Calculated properties

Calculations on Cu diffusion along the [1-100] symmetric tilt boundary with a (11-24) boundary plane in hcp Ru with RPBE (remark: the same calculation in r2SCAN missed its lab check) yield a Cu–V pair migration energy along [1-100] (Ru sites) of 1.54 eV, a Cu–V pair migration energy along [22-4-3] (Ru sites) of 1.57 eV, a copper interstitial or interstitialcy migration barrier in the [1-100] direction of 1.98 eV and a copper interstitial or interstitialcy migration barrier in the [22-4-3] direction of 1.71 eV.